First-principles data

Formula; Space group; Case; Method; Result
Cs4Zn3CdAs4; I-42m; -; PET-OMAD-S (machine-learned potential); "v_t (polycrystal) 1.755 km s⁻¹; Debye temperature Θ_D from the average sound velocity 189.1 K"
Ba6PdAg5; Cmmm; (100) surface, 8.4 Å film; r2SCAN; workfunction 2.36 eV